Calculated properties

r²SCAN + SOC gives InTi2C in P63/mmc (remark: not checked against measurements) a combined area of the spin-up and spin-down Fermi surfaces of 15.4 Å⁻², a Fermi velocity averaged over the Fermi surface of 5.30 ×10⁵ m/s and a Fermi-level DOS per atom of 0.281 states/(eV atom).

r²SCAN+rVV10 predicts that wurtzite AlN with Ca on 4.17% of the cation sites and Hf on 4.17% of the cation sites (stress-free, one quasi-random Al44Ca2Hf2N48 cell, uniform polarization reversal through the layered hexagonal structure) (remark: not checked against measurements) has a switching barrier Eb of 202.8 meV per formula unit, an energy of the polarization-reversed state with respect to the starting state, for a fixed dopant arrangement of 6.7 meV per formula unit and a half of the polarisation reversal 2P_s along the c-axis of 128.6 μC/cm2.

CCSD(T)//ωB97X-D3(BJ) gives the gas-phase dissociative electron attachment e⁻ + BHMe2 → BMe2⁻ + H (remark: not checked against measurements) a thermochemical onset at 0 K of 4.26 eV.

TASK on r²SCAN geometries predicts that C-substituted GaAs (F-43m, 3.7% C occupancy on the Ga site, 8.1×10²⁰ cm⁻³) (without spin-orbit coupling, periodic arrangement of neutral dopant atoms, undoped bulk r2SCAN cell dimensions) (remark: not checked against measurements) has an undoped-host L-valley offset EL − Ec of 0.337 eV.

rev-vdW-DF2 predicts that CHCO* dissociation to CHC* + O* at the (111) surface of rhodium (remark: not checked against measurements) has a reaction energy with each species adsorbed separately of 0.22 eV.

HSE06 gives a vacancy of Ge next to a vacancy of Si in zinc-blende SiGe in F-43m (an ordered alloy, charge -1, spin 1/2, about C1 symmetry, nucleus: Ge with 4 Si at 2.41 to 2.60 Å, 5.32 Å from the atom with the most spin) (remark: the ground state is unsure; sensitive to the k-mesh; rough, as it's sensitive to the k-mesh; the isotropic part lacks core polarization) a smallest-magnitude principal value of the ⁷³Ge hyperfine tensor of -17.9 MHz, a germanium-73 hyperfine tensor eigenvalue with the middle absolute value of -18.0 MHz and a largest-magnitude principal value of the ⁷³Ge hyperfine tensor of -22.4 MHz.

r²SCAN with HSE06 band edges predicts that the Mo_i defect in TiZrPb2O6 in R3m (remark: a lower state may be missing; a charge may not be stable) has a zero-phonon line (ZPL) for hole capture at q = +3 of 1.95 eV, a relaxation energy for hole capture in charge state +3 of 1.01 eV and an emission FWHM at room temperature for hole capture in charge state +3 of 0.66 eV.

rev-vdW-DF2 gives subsurface interstitial H under the Al-terminated θ-CuAl2(001) surface (the most weakly bound atom of an adsorbed layer of 9.6 H atoms/nm² (7 per cell), with the others left on the surface, most stable site up to 2.15 Å deep) a H height above the topmost atoms of the clean surface of -1.57 Å, a d_min(H–Al) of 1.70 Å, a r(H···H) to the closest other H in the layer of 2.35 Å and a partial charge on H from Bader analysis of -0.91 e.

DD-PBE0 on HSE06 geometries predicts that the Ni_Si defect in Si (charge +1, spin 1/2, about C3v symmetry, nucleus: Si with 1 Ni at 2.29 Å and 3 Si at 2.35 to 2.39 Å, 2.29 Å from the atom with the most spin, mean of 3 alike) (remark: sensitive to the k-mesh; rough, as it's sensitive to the k-mesh; the isotropic part lacks core polarization) has a ²⁹Si isotropic hf coupling (Axx + Ayy + Azz)/3 of -7.50 MHz and an anisotropic HF interaction constant b for ²⁹Si (defined by A∥ = a + 2b) of -3.34 MHz.

LAK on r²SCAN geometries gives an O atom (neighbours Zn at 1.94 Å (which has 4 O), In at 2.09 Å (5 O), Zn at 2.10 Å (4 O), In at 2.23 Å (5 O); 2.66 Å from the defect) at interstitial H (charge 0; as H on metal; nearest metals Zn at 1.8 Å, Ga at 3.1 Å, Zn at 3.2 Å, In at 3.2 Å and In at 3.3 Å) in low-density amorphous InGaZnO4 (5.24 g/cm³) (remark: a learned potential made the glass; this form is never the stable one in HSE06) an A_iso(¹⁷O) of -19.9 MHz, a principal ¹⁷O HFCC (smallest in magnitude) of -11.0 MHz, a ¹⁷O hyperfine principal value (intermediate in magnitude) of -11.2 MHz and a ¹⁷O HFC tensor principal value of greatest magnitude of -37.5 MHz.

transition-state theory on PBE0-D3(BJ) gives the gas-phase reaction Zn(OiPr)2 + NH3 → Zn(NH2)(OiPr) + iPrOH (remark: not checked against measurements; the saddle lies below the separated products; the reactants first form a complex; the barrier from the reactants' complex may be much higher) a base-10 logarithm of the per-molecule reaction rate in s⁻¹ at 200 °C and p(co-reactant) = 100 Pa of 2.9, a base-10 logarithm of the per-molecule reaction rate in s⁻¹ at 300 °C and p(co-reactant) = 100 Pa of 2.8 and a base-10 logarithm of the per-molecule reaction rate in s⁻¹ at 400 °C and p(co-reactant) = 100 Pa of 2.7.

r²SCAN+rVV10 + transition-state theory with a kT/h prefactor gives a regular Si-O bond near the interface of SiO2 on the polar faces of 4H-SiC (1.7 Å into the amorphous SiO2 from interface 1, the Si face, (0001), of 4H-SiC against SiO2, total charge 0, reaction: Si-O + H2 → Si-H + H-O) (remark: one path at one site in one model; not checked against measurements) a log10 of the ZPE-corrected forward rate constant in s⁻¹ at 125 °C of -25.5, a log10 of the ZPE-corrected forward rate constant in s⁻¹ at 400 °C of -9.6, a log10(k_rev/s⁻¹) with zero-point energy correction at 125 °C of 0.4 and a log10(k_rev/s⁻¹) with zero-point energy correction at 400 °C of 5.7.